First-principles data

DFT-HSE06 gives RbNiO₆I (P312, No. 149) (remark: doubtful: two programs disagree under PBEsol) a reflectance at 589 nm of 12.80 %, an extinction coefficient at 589 nm of 0.000 and a refractive index at 193 nm of 1.523.